Calculations on the water-solvated [Cu(C₇H₄O₃)(H₂O)₄] complex (octahedral, doublet, ligand bound by 1 carboxyl O and 1 phenolic O; ligand, in any protonation state: salicylate) with B3LYP-D4/C-PCM with no outer waters yield a bond length from Cu to the ligand's phenolic O of 1.899 Å, a bond distance between the copper centre and the carboxyl O donor atom of 1.926 Å, a shortest Cu–OH2 bond length of 2.068 Å and a longest Cu–O(aqua) distance of 2.481 Å.
Calculations on the aqueous species Cu(C₆H₅O₂)(H₂O)₃⁺ (square pyramidal, doublet, ligand bound by 1 phenolic O and 1 phenolic OH, protonated at coordinated phenolic O; ligand, in any protonation state: catecholate) with B3LYP-D4/C-PCM with no outer waters yield a bond length from Cu to the ligand's phenolic O of 1.903 Å, a bond length from Cu to the ligand's phenolic OH of 2.051 Å, a shortest Cu–OH2 bond length of 2.013 Å and a longest Cu–O(aqua) distance of 2.252 Å.